First-principles data

1. m-HfO<sub>2</sub>, complex formed by substitutional Mg on the Hf site and substitutional Sn on the Hf site: r²SCAN relative energy of the most stable configuration found at 4.54 Å separation (q = -2, closest pair set to zero) 0.03 eV